| compound | space group | system | theory | result |
|---|---|---|---|---|
| In₅N₂Sb₃ | Imm2, orthorhombic | +0.8% uniaxial strain along [010] | MS1 | near-Fermi-level density of states (DOS, window half-width ≈ 0.2 eV) 0.250 states/eV per atom |
| Nb6GaSn | Pm-3 | on the lattice of Nb6AlGa | DFT (LDA) | near-Fermi-level density of states (DOS, window half-width ≈ 0.2 eV) 1.462 states/eV per atom |
| LaYIr2Zn | Pmmn | at 4.5 GPa | PET-OMat-S (machine-learned potential) | average volume per atom 20.5 Å^3/atom |
| W₃Sn | Pm-3n, cubic | - | PET-MAD-S 1.6 (machine-learned potential) | bulk modulus 217 GPa |